DFT results

With harmonic transition-state theory on RPBE//rev-vdW-DF2, we obtain for the reaction MoBr3* → MoBr2* + Br* on Si-terminated Mo5Si3(110) a log10 of the forward rate constant in s⁻¹ at 200 °C of 6.9, a log10 of the forward rate constant in s⁻¹ at 300 °C of 7.8, a log10 of the forward rate constant in s⁻¹ at 400 °C of 8.5 and a log10 of the reverse rate coefficient in s⁻¹ per surface site at 300 °C, for unit coverages of the reacting species of 6.5. Calculations on the reaction H2* → 2 H* on Al/Rh-terminated RhAl(110) precovered with 15.8 Al per nm² (simulation cell of 1.01 nm² in the surface plane) with harmonic transition-state theory on rev-vdW-DF2 (remark: this method missed its lab check on clean surfaces' barriers; the surface itself rearranges) yield a log10 of the forward rate constant in s⁻¹ at 200 °C of 1.2, a log10 of the forward rate constant in s⁻¹ at 300 °C of 2.6, a log10 of the forward rate constant in s⁻¹ at 400 °C of 3.6, a log10 of the reverse rate coefficient in s⁻¹ per surface site at 300 °C, for unit coverages of the reacting species of 3.8 and a log10 of the reactive sticking coefficient at 300 °C of -8.7. Calculations on the reaction Co(iPr-dad)2* → Co(CH3CH(CH3)NCHCNCH(CH3)CH3)(iPr-dad)* + H* on Co/Si-terminated CoSi(100) precovered with 10.2 H per nm² (1.56 nm² cell, iPr-dad: 1,4-diisopropyl-1,4-diazabutadiene) with harmonic transition-state theory on r2SCAN+rVV10//rev-vdW-DF2 (remark: the same calculation in rev-vdW-DF2 missed its lab check on clean surfaces' barriers; the energy of spin polarization is rev-vdW-DF2's; the slab's lower magnetic state isn't used; may be too fast, as any rise to the separated fragments isn't counted) yield a log10 of the forward rate constant in s⁻¹ at 200 °C of -3.6, a log10 of the forward rate constant in s⁻¹ at 300 °C of -0.8 and a log10 of the forward rate constant in s⁻¹ at 400 °C of 1.2. Calculations on the bond-breaking step HCOOH* → CHOH* + oxygen adatom on molybdenum (110) with a preadsorbed CO density of 7.1 nm⁻² (simulation cell of 1.12 nm² in the surface plane) with harmonic transition-state theory on r2SCAN+rVV10//rev-vdW-DF2 (remark: the same calculation in rev-vdW-DF2 missed its lab check on clean surfaces' barriers; the barrier may be far too high, as the top wasn't joined to the reactant; no saddle, as the path falls straight to the products) yield a log10 of the forward rate constant in s⁻¹ at 200 °C of 8.5, a log10 of the forward rate constant in s⁻¹ at 300 °C of 9.3, a log10 of the forward rate constant in s⁻¹ at 400 °C of 9.9 and a log10 of the reverse rate coefficient in s⁻¹ per surface site at 300 °C, for unit coverages of the reacting species of -2.0. With harmonic transition-state theory on r2SCAN+rVV10//rev-vdW-DF2, we obtain for the dissociation of adsorbed CH<sub>3</sub>CCH into adsorbed CH<sub>2</sub>CCH and H on Rh(100) (remark: the same calculation in rev-vdW-DF2 missed its lab check on barriers) a log10 of the forward rate constant in s⁻¹ at 200 °C of 8.3, a log10 of the forward rate constant in s⁻¹ at 300 °C of 9.0, a log10 of the forward rate constant in s⁻¹ at 400 °C of 9.5, a log10 of the reverse rate coefficient in s⁻¹ per surface site at 300 °C, for unit coverages of the reacting species of 7.8 and a log10 of the reactive sticking coefficient at 300 °C of 0.0. Calculations on the transfer of one hydrogen atom from CH<sub>3</sub>CH<sub>2</sub>I* to the surface, leaving CH<sub>3</sub>CHI*, on Ir(111) initially covered with 1.9 EtCp groups/nm² (simulation cell of 1.61 nm² in the surface plane) with harmonic transition-state theory on r2SCAN+rVV10//rev-vdW-DF2 (remark: the same calculation in rev-vdW-DF2 missed its lab check on clean surfaces' barriers; may be too fast, as any rise to the separated fragments isn't counted; a reactant or product has no intact minimum) yield a log10 of the forward rate constant in s⁻¹ at 200 °C of 3.7, a log10 of the forward rate constant in s⁻¹ at 300 °C of 5.2 and a log10 of the forward rate constant in s⁻¹ at 400 °C of 6.3. With harmonic transition-state theory on RPBE//rev-vdW-DF2, we obtain for splitting of chemisorbed CHNH into adsorbed HCN and a hydrogen adatom on Al-terminated NiAl(100) a log10 of the forward rate constant in s⁻¹ at 200 °C of -6.3, a log10 of the forward rate constant in s⁻¹ at 300 °C of -2.7, a log10 of the forward rate constant in s⁻¹ at 400 °C of -0.3 and a log10 of the reverse rate coefficient in s⁻¹ per surface site at 300 °C, for unit coverages of the reacting species of 0.0. Calculations on the splitting of adsorbed TaCl<sub>5</sub> into adsorbed TaCl<sub>4</sub> and one chlorine adatom on Si-terminated TaSi<sub>2</sub>(10-12) with silicon predeposited at an areal density of 11.8 atoms/nm² (simulation cell of 1.53 nm² in the surface plane) with harmonic transition-state theory on r2SCAN+rVV10//rev-vdW-DF2 (remark: the same calculation in rev-vdW-DF2 missed its lab check on clean surfaces' barriers; a ligand has nearly left the adsorbed molecule; may be too fast, as any rise to the separated fragments isn't counted) yield a log10 of the forward rate constant in s⁻¹ at 200 °C of 12.2, a log10 of the forward rate constant in s⁻¹ at 300 °C of 12.3 and a log10 of the forward rate constant in s⁻¹ at 400 °C of 12.3. Calculations on WO<sub>2</sub>Cl<sub>2</sub>(ads) → WOCl<sub>2</sub>(ads) + O(ads) on WSi<sub>2</sub>(112) (tetragonal, Si termination, I precoverage 5.6 nm⁻²) (simulation cell of 1.24 nm² in the surface plane) with harmonic transition-state theory on RPBE//rev-vdW-DF2 (remark: the surface itself rearranges; the layer rearranges into a lower form than its reference; an adsorbed state may be short-lived; counts from the reactant's rearranged layer; the top may be too high, as its layer is in a higher form than the reactant's; may include a further rebuilding of the surface; may be too fast, as any rise to the separated fragments isn't counted; the reactant is unbound in this method, so this means little) yield a log10 of the forward rate constant in s⁻¹ at 200 °C of 5.7, a log10 of the forward rate constant in s⁻¹ at 300 °C of 7.0 and a log10 of the forward rate constant in s⁻¹ at 400 °C of 7.9. With harmonic transition-state theory on rev-vdW-DF2, we obtain for SiH<sub>2</sub>I<sub>2</sub>* ⟶ SiH<sub>2</sub>I* + I* on a 8.9 nm⁻² Cl-precovered, Si-terminated IrSi(011) surface (b < a < c) (simulation cell of 1.57 nm² in the surface plane) (remark: this method missed its lab check on clean surfaces' barriers; it may split as it lands; DFT didn't follow the whole path) a log10 of the forward rate constant in s⁻¹ at 200 °C of 5.1, a log10 of the forward rate constant in s⁻¹ at 300 °C of 6.2 and a log10 of the forward rate constant in s⁻¹ at 400 °C of 7.0. Calculations on CH<sub>3</sub>CH<sub>2</sub>I* → CH<sub>3</sub>CHI* + H* on Ru(0001) with 3.1 nm⁻² of preadsorbed N,N'-dimethylacetamidinate (1.59 nm² cell, Me-amd: N,N'-dimethylacetamidinate) with harmonic transition-state theory on r2SCAN+rVV10//rev-vdW-DF2 (remark: the same calculation in rev-vdW-DF2 missed its lab check on clean surfaces' barriers; the barrier may be too high, as the path starts above the reactants' lowest state; further bonds break past the saddle) yield a log10 of the forward rate constant in s⁻¹ at 200 °C of -5.2, a log10 of the forward rate constant in s⁻¹ at 300 °C of -2.1, a log10 of the forward rate constant in s⁻¹ at 400 °C of 0.0, a log10 of the reverse rate coefficient in s⁻¹ per surface site at 300 °C, for unit coverages of the reacting species of 9.2 and a log10 of the reactive uptake coefficient at 300 °C, excluding site blocking by the layer of -10.8. Calculations on the reaction Ni(cyclo[C(CHCH3)CHCHCHCH])* → Ni* + cyclo[C(CHCH3)CHCHCHCH]* on Ni/Si-terminated NiSi(010) (axes b < a < c) with harmonic transition-state theory on r2SCAN+rVV10//rev-vdW-DF2 (remark: the same calculation in rev-vdW-DF2 missed its lab check on barriers; a bond is so stretched that an adsorbate may be little more than its pieces; the barrier may be far too high, as the path may not begin at the reactant's lowest pose; the path may not begin at the reactant's pose) yield a log10 of the forward rate constant in s⁻¹ at 200 °C of 1.6, a log10 of the forward rate constant in s⁻¹ at 300 °C of 3.5 and a log10 of the forward rate constant in s⁻¹ at 400 °C of 4.9. Calculations on the reaction SiH3N(CH3)2* → SiH2N(CH3)2* + H* on Si-terminated CoSi2(111) precovered with 4.0 (Cp) per nm² (1.49 nm² cell) with harmonic transition-state theory on optB88-vdW//rev-vdW-DF2 (remark: the same calculation in rev-vdW-DF2 missed its lab check on clean surfaces' barriers; an adsorbed state may be short-lived; the layer has a lower arrangement that the search missed; the saddle has no imaginary mode on a rigid slab; the layer rearranges into a higher form than its reference, and a lower one may exist; may be too fast, as any rise to the separated fragments isn't counted) yield a log10 of the forward rate constant in s⁻¹ at 200 °C of -2.6, a log10 of the forward rate constant in s⁻¹ at 300 °C of -0.4 and a log10 of the forward rate constant in s⁻¹ at 400 °C of 1.2. With harmonic transition-state theory on optB88-vdW//rev-vdW-DF2, we obtain for the reaction Mo((CH3)3CN)2(N(CH3)2)2* → Mo(CH3C(CH2)(CH3)N)((CH3)3CN)(N(CH3)2)2* + H* on Si-terminated tetragonal MoSi2(112) precovered with 3.6 I per nm² (1.65 nm² cell) (remark: the same calculation in rev-vdW-DF2 missed its lab check on clean surfaces' barriers; the barrier may be too high, as the path starts above the reactants' lowest state; may be too fast, as any rise to the separated fragments isn't counted) a log10 of the forward rate constant in s⁻¹ at 200 °C of -7.6, a log10 of the forward rate constant in s⁻¹ at 300 °C of -4.0 and a log10 of the forward rate constant in s⁻¹ at 400 °C of -1.4. With harmonic transition-state theory on r2SCAN+rVV10//rev-vdW-DF2, we obtain for the surface reaction CH<sub>3</sub>CC* → CH<sub>2</sub>CC* + H* over θ-CuAl<sub>2</sub>(101) (Al/Cu termination) (remark: the same calculation in rev-vdW-DF2 missed its lab check on barriers) a log10 of the forward rate constant in s⁻¹ at 200 °C of 1.0, a log10 of the forward rate constant in s⁻¹ at 300 °C of 3.0, a log10 of the forward rate constant in s⁻¹ at 400 °C of 4.4 and a log10 of the reverse rate coefficient in s⁻¹ per surface site at 300 °C, for unit coverages of the reacting species of 3.8. With harmonic transition-state theory on RPBE//rev-vdW-DF2, we obtain for the reaction SiCl2F* → SiClF* + Cl* on Si/Ti-terminated Ti5Si3(0001) (remark: the program warned about an electronic state) a log10 of the forward rate constant in s⁻¹ at 200 °C of 4.8, a log10 of the forward rate constant in s⁻¹ at 300 °C of 6.1, a log10 of the forward rate constant in s⁻¹ at 400 °C of 7.1 and a log10 of the reverse rate coefficient in s⁻¹ per surface site at 300 °C, for unit coverages of the reacting species of -3.1. With harmonic transition-state theory on RPBE//rev-vdW-DF2, we obtain for the reaction RuCp2* → Ru(Cp)* + (Cp)* on Al-terminated RuAl(100) precovered with 22.3 Ru per nm² (simulation cell of 1.61 nm² in the surface plane) (remark: an adsorbate's ring lies on the surface, and has nearly left its metal; it may split as it lands; the program warned about an electronic state; the search may have missed a lower arrangement of the layer; may be too fast, as any rise to the separated fragments isn't counted) a log10 of the forward rate constant in s⁻¹ at 200 °C of 12.1, a log10 of the forward rate constant in s⁻¹ at 300 °C of 12.2 and a log10 of the forward rate constant in s⁻¹ at 400 °C of 12.3.